Q: What does PBEsol on HSE06 geometries give for a Ga vacancy (charge 0; spin moment 3 μB; 6.1 Å into the GaN from the interface at the Ga face (0001) of GaN; nearest its centre are N at 2.0 Å, N at 2.2 Å and N at 2.2 Å) in a stack of (0001) GaN capped with Al2O3 (remark: atoms' shifts narrowly missed their lab check; one small model of the interface; the glass has partly ordered)?
A: The defect-induced initial-state N 1s core-level shift for one atom 3.2 Å from the defect center is 0.09 eV.